{"compound": "a-Ga₂O₃", "system": "O atom (bonded to 3 Ga; 3.17 Å from the defect) at an O vacancy holding one H (charge +1; as H on metal; the missing O was bonded to 3 Ga; nearest metals Ga at 1.7 Å, Ga at 2.5 Å, Ga at 2.6 Å, Ga at 3.6 Å and Ga at 3.6 Å)", "method": "HSE06 on r²SCAN geometries", "remark": "such values missed their lab check; a learned potential made the glass; includes a lasting rearrangement of the glass", "nuclear quadrupole coupling constant C_Q of ¹⁷O [MHz]": -6.07}
{"compound": "amorphous In-Ga-Zn-O (In:Ga:Zn = 1:3:6)", "system": "O atom (bonded to 2 In and 1 Zn at 1.97 to 2.15 Å), defect-free, quenched sample 4", "method": "r2SCAN", "remark": "such values missed their lab check; a learned potential made the glass", "nuclear quadrupole coupling constant C_Q of ¹⁷O [MHz]": -2.85, "quadrupolar asymmetry parameter ηQ": 0.63}